First-principles data

When the (212) surface of Mn2FeIr [P4/mmm] is calculated with r²SCAN, the surface energy σ is 2.30 J/m². When Bi3SbTe6 [C2/m] is calculated with r²SCAN+rVV10, the average volume per atom is 34.6 Å³ per atom. When AgAu6Zn2Al [P4mm] is calculated with r²SCAN+rVV10, the total magnetic moment per atom is 0.00 μB/atom. We ran r²SCAN+rVV10 on CoGeNS2 [P21] and found that its total magnetic moment per atom is 0.00 μB/atom. We ran r²SCAN on Zn2InN [Pmm2] and found that its average volume per atom is 14.9 Å³ per atom. When Ni2FeSbO6 [Pna21] is calculated with r²SCAN+U, the G is 60 GPa and the elastic modulus is 160 GPa. We ran r²SCAN+rVV10 on AgNbS2 [P63mc] and found that its theoretical density is 6.11 g/cm3, its cohesive energy is 4.95 eV atom⁻¹ and its D(EF) is 0.025 per eV per atom. We ran r²SCAN on TiPd3Si3 [Cmcm] and found that its ΔEf is -0.62 eV atom⁻¹.